Within PBE0-D3(BJ), gaseous AlMe3(OMe2) is found to have a dipole moment of the molecule, μ of 4.49 D, an orbital energy of the HOMO of -6.79 eV, a calculated E_gap (HOMO-LUMO) of 6.37 eV, a zero-point vibrational energy of 495.7 kJ mol⁻¹, a standard entropy S° at 298 K of 458 J/(mol K) and a harmonic wavenumber of the most intense infrared absorption of 734 cm^-1.
the nitrogen-on-oxygen substitutional defect in amorphous indium-gallium-zinc oxide (In:Ga:Zn molar ratio of 10:1:1) (on a threefold-coordinated O site with In neighbors at 2.09, 2.15 and 2.18 Å in the pristine host) was studied in HSE06 (remark: a learned potential made the glass; not checked against measurements, and a related check on crystals missed; one site in one model), where its reaction energy ΔE for V_O (charge 0) + ½N2 → filled site (charge -1) with EF at the conduction band minimum (negative if favourable) equals 0.94 eV and its reaction energy ΔE for V_O (charge +2) + ½N2 → filled site (charge -1) with EF at the conduction band minimum (negative if favourable) equals 1.33 eV.
Si–O bond rupture in the Si(NH2)3-OSiH3 cluster model of silicon oxynitride on acid hydrolysis by H3O⁺ in aqueous medium (associative alternative to the lowest reaction path identified, at 1 M etchant with 3 more explicit waters) was studied in ωB97M-V/SMD//B3LYP-D4 (remark: this method missed its lab check), where its Gibbs free energy of activation ΔG‡ at 25 °C for the greatest climb from the reactants or any previously reached minimum equals 104.9 kJ mol⁻¹.
the gas-phase reaction TeMe(SiH3) → TeMe + SiH3 was studied in a collision-limit estimate on ωB97M(2)//PBE0-D3(BJ) (remark: not checked against measurements; spin-orbit coupling is treated only roughly), where its upper bound on log10(k∞/s⁻¹) at 200 °C equals -11.3, its upper bound on log10(k∞/s⁻¹) at 300 °C equals -6.3 and its upper bound on log10(k∞/s⁻¹) at 400 °C equals -2.8.
Within rev-vdW-DF2, Bi_3/ML-MoS2 (ML = monolayer) (lowest-energy isomer identified, without surface reaction) (remark: the same calculation in r2SCAN+rVV10 missed its lab check) is found to have an energy released per atom when isolated adatoms aggregate into the cluster (positive if exothermic) of 1.60 eV, a binding energy of one atom to the rest of the adsorbed cluster, relative to an isolated adatom (positive if bound) of 2.22 eV and a binding energy per atom relative to free atoms (positive = bound) of 2.01 eV.
A free-standing 3.08 nm thick (10-10) film of molybdenum phosphide [P-6m2] ([0001] transport at 300 K, 22 atomic planes, top and bottom surfaces differ, upper one terminated by P) was studied in RPBE on rescaled r2SCAN geometries (remark: not checked against measurements), where its ballistic conductance per unit width G/W equals 22.7 G₀/nm, its Sharvin conductance per unit cross section GSh/A equals 0.566 ×10¹⁵ S/m², its per-area ballistic conductance ratio (G/A)/(G/A)_bulk equals 0.769 and its (σ/τ)/(σ/τ)_bulk at equal constant τ equals 0.571.
Within r2SCAN+rVV10, O3 on hydroxylated monoclinic ZrO2(-111) with 4.5 bridging OH per nm² (not dissociated, surface concentration 0.75E14 cm-2) is found to have a shortest bond from adsorbate O to surface Zr of 2.43 Å, a shortest O-H···O hydrogen bond length, from surface H to acceptor O of 2.18 Å and a largest O-O bond length change upon adsorption of 0.076 Å.
Trichloro(cyclopentadienyl)hafnium adsorbed on a full inhibitor layer of bis(dimethylamino)dimethylsilane (bound by SiMe2(NMe2)2 → SiC4H12N* + C2H6N*; 1.3 per nm²) on clean (110) surface of tungsten (at a gas pressure of 10 Pa, in a 1.48 nm² simulation cell) was studied in transition-state theory on optB88-vdW//r2SCAN+rVV10 (remark: not checked against measurements; with estimated vibrations), where its base-10 logarithm of the equilibrium fractional coverage of the intact adsorbate at 250 °C, without reactions equals -8.3.